Ba2 Bi1 Cu4 O8 (Cmmm) by r2SCAN+U -> calculated band gap Eg 0.00 eV
Na2 O4 Os1 (P-62m) by HSE06 -> calculated band gap Eg 1.77 eV